YAg2 [I4/mmm] by DFT-r2SCAN -> G 32 GPa, E-modulus 85 GPa
AlSr3O [Pm-3m] by DFT-r2SCAN -> calculated VBM–CBM gap 0.00 eV
GeSe2(111) slab [Fdd2] by r2SCAN+rVV10 (remark: perhaps lowered by a distortion) -> surface energy per unit area 0.28 J/m^2
Ag2BeSiSe4 [I-4] by DFT-r2SCAN -> volume per atom 22.3 Å³ per atom
Heusler Co2FeGe [Fm-3m], (110) surface by RPBE -> oxygen adsorption energy calculated with the RPBE functional 0.03 eV, nitrogen adsorption energy calculated with the RPBE functional -0.18 eV, ΔE_N* − ΔE_O* (RPBE) -0.215 eV
Ag3SbO4 [P4122] by DFT-r2SCAN -> net magnetic moment μ 0.00 Bohr magnetons per atom
BiTeSe3 [P1] by DFT-HSE06 -> calculated VBM–CBM gap 0.63 eV
WV7Cu16Cs8Se32(100) slab [P1] by r2SCAN+rVV10 -> surface energy per unit area 0.54 J/m^2
MgB12C2 [Pm] by DFT-r2SCAN -> G 184 GPa, E-modulus 425 GPa
PbNi8Co3P8O32 [P1] by r2SCAN+U (remark: the magnetic order is undecided) -> maximum local magnetic moment 2.62 Bohr magnetons, net magnetization 0.10 T, min(E_non-FM) − EFM -5 meV per magnetic atom
Ga2Cu9Ca [I4_1/amd], compare: mixture by DFT (LDA) -> volume in the local-density approximation 13.02 Å³ per atom, energy of formation ΔEf (DFT-LDA) -0.129 eV atom⁻¹
Ba2CuS3 [Immm], (001) surface by DFT-r2SCAN -> work function Φ 3.05 eV
InS [Pnnm] by DFT-r2SCAN -> formation energy -0.71 eV atom⁻¹ [measured: formation enthalpy = -138.1 kJ/mol, or -0.7157 eV/atom (298.15 K)]
TaCo3 [R-3m] by DFT-r2SCAN -> mass per unit volume 12.54 g/cm³, decomposition energy ΔEd (compound minus competing phases) 21 meV atom⁻¹, cohesive energy 5.62 eV atom⁻¹, total DOS at the Fermi energy 0.75 per eV per atom [measured: TaCo3 (α, Cu3Au type, Pm-3m): density = 12.25 g/cm³ (X-ray density, metastable phase, X-ray diffraction)]
Al3TaZr4(112) slab [I4/mcm] by DFT-r2SCAN -> surface energy per unit area 2.06 J/m^2
HgGeTe [P3m1] by HSE06+D3 -> volume per atom 25.9 Å³ per atom
Ir2SrO6(10-11) slab [P-31m] by DFT-r2SCAN -> surface energy per unit area 0.87 J/m^2
Hg4SeS3 [P-43m] by r2SCAN+rVV10 -> mass per unit volume 7.68 g/cm³, decomposition energy ΔEd (compound minus competing phases) 42 meV atom⁻¹, cohesive energy 2.07 eV atom⁻¹
AlInP2 [P-4m2], interstitial Cl by the study of a defect (r2SCAN, against HSE06's band edges) -> E_form (mid-gap Fermi level, growth conditions favoring the defect) 3.34 eV, ΔEf of the interstitial (EF at mid-gap, μ of the pure element) 1.46 eV
VTa7Ag4F48 [P1] by r2SCAN+D4 (remark: the magnetic order is undecided) -> maximum local magnetic moment 0.62 Bohr magnetons, net magnetization 0.05 T
MgAg2SiSe4 [I-4] by DFT-HSE06 -> calculated direct band gap 2.27 eV, calculated Eg (with SOC) 2.13 eV, mass per unit volume 4.79 g/cm³, decomposition energy ΔEd (compound minus competing phases) 0 meV atom⁻¹
In3Pt2Sc3 [Cmcm] by DFT-r2SCAN -> formation energy -0.80 eV atom⁻¹
hexagonal InGaO3 [P63/mmc] by DFT-r2SCAN -> G 83 GPa, E-modulus 219 GPa
SnV5 [Cmmm] by DFT-r2SCAN -> elongation of the Wulff polyhedron 1.15, flatness of the minimum-surface-energy crystal shape 1.016, dominant facet family's share of the equilibrium crystal shape (ECS) area 39 %, weighted surface energy γ̄ (Wulff shape) 1.96 J/m^2, energy of formation of a 5 nm nanocrystal 0.165 eV atom⁻¹, degree of sphericity of the equilibrium crystal habit 0.95